DFT results

We ran r2SCAN+rVV10 on tetragonal Gd$_3$Si$_6$N$_{11}$ (P4bm) and found that its mean atomic volume is 11.9 Å3/atom.
We ran r2SCAN on tetragonal Ta$_3$Hg (P4/nmm) and found that its mean atomic volume is 18.8 Å3/atom.
We ran r2SCANh on triclinic Cu$_4$Mg$_8$Al$_3$SiSe$_{16}$ (P1) and found that its calculated energy gap is 1.49 eV.
When orthorhombic NaLi$_6$Be$_4$Mo$_9$Si$_{14}$N$_{36}$ (Amm2) is calculated with r2SCAN+rVV10, the heat of formation is -1.19 eV per atom.
When orthorhombic Zr$_2$ON$_2$ (Pnma) is calculated with PBEsol, the bulk modulus is 243 GPa.
We ran r2SCAN on a neutral Va$_{\mathrm{N}}$ center in trigonal Li$_6$ThZr$_2$N$_6$ (P$\bar{3}$1m) (nitrogen chemical potential at its upper limit) and found that its formation energy E$_f$ is 4.44 eV.
We ran r2SCAN+U+rVV10 on the (511) surface of monoclinic copper(I) oxide (Cu$_2$O) (C2/m) (remark: may be polar) and found that its surface formation energy is 1.07 J m-2.
When rhombohedral Bi$_6$O$_8$S (R$\bar{3}$) is calculated with r2SCAN, the mean atomic volume is 18.7 Å3/atom.